First-principles data

- ferroelectric orthorhombic hafnium dioxide, Y-Ta pair (Y_Hf–Ta_Hf), charge -1, spin 1/2, about C1 symmetry, nucleus: Hf with 7 O at 1.99 to 2.25 Å, 3.93 Å from the atom with the most spin: DD-PBE0 on HSE06 geometries (remark: hardly checked against measurements for such a metal; the electron may be partly the host's own; the isotropic part lacks core polarization) isotropic component of the ¹⁷⁷Hf hyperfine tensor 8.07 MHz, ¹⁷⁷Hf dipolar HFC A_dip (A∥ = A_iso + 2A_dip) 0.54 MHz